First-principles data

DFT-PBEsol run on Nb2IrSi2 (space group P4/mbm), (100) surface, 6.1 Å film finished: N(E) within ~0.2 eV of E_F = 0.700 states/eV per atom
DFT-PBEsol run on D019 Ni3In, Pt substituting for In, 1 in 6 finished: N(E) within ~0.4 eV of E_F = 1.283 states/eV per atom, spin polarization near E_F = -17.72 %, maximum site-projected spin moment = 0.202 μ_B